Computed values

| compound | space group | system | method | remark | defect formation energy [eV] |
|---|---|---|---|---|---|
| SnSi₂Ge₃ | P3m1, no. 156 | neutral Sn on the Si site (site 2 of 2), 24-atom cell, from the pure elements | GGA-PBE | doubtful: it includes the strain energy of another functional's geometry | 0.39 |
| cubic SrTiO3 | Pm-3m | neutral Sr vacancy, 40-atom cell, from the pure elements | GGA-PBE | doubtful: it includes the strain energy of another functional's geometry | 8.16 |
| InGaO3 | R32 | neutral H interstitial, 40-atom cell, from the pure elements | PW91 | doubtful: it includes the strain energy of another functional's geometry | 1.25 |
| Hf₂Zr₂N₃ | R3m, no. 160 | neutral N vacancy (next to 3 Hf and 3 Zr), 28-atom cell, from the pure elements | GGA-PBE | - | 3.14 |
| HfPtSi | F-43m | neutral Si interstitial, 24-atom cell, from the pure elements | GGA-PBE | - | 3.31 |
| MgCd₂Zn₃O₆ | Cm, no. 8 | neutral Cd on the Zn site (site 1 of 3), 36-atom cell, from the pure elements | PBE+D3 | doubtful: it includes the strain energy of another functional's geometry | 1.30 |
| Hf2ZrCN2 | P3m1 | neutral Zr vacancy, 24-atom cell, from the pure elements | GGA-PBEsol | - | 5.05 |
| θ-Al₂Cu | - | neutral interstitial H, 24-atom cell, Al-rich | PBE+D3 | doubtful: it includes the strain energy of another functional's geometry | 0.23 |